Calculated properties

LaAgIn5 (P4/mmm, no. 123) / r2SCAN / a-axis lattice constant 4.874 Å / unit-cell edge length c 7.615 Å / ρ_calc 7.534 g cm⁻³ / mean nearest-neighbour (NN) spacing 3.011 Å / shortest Ag–neighbor distance in the first coordination shell 2.885 Å / maximum first-shell Ag–neighbour separation r_max 2.885 Å